DFT results

Within PBEsol, As on the Cu site (As(Cu)) in Cu2Al3 intermetallic [P-3m1, No. 164] (1 out of 12) is found to have a density of states N(E) averaged over approximately EF ± 0.4 eV of 0.283 states/eV per atom.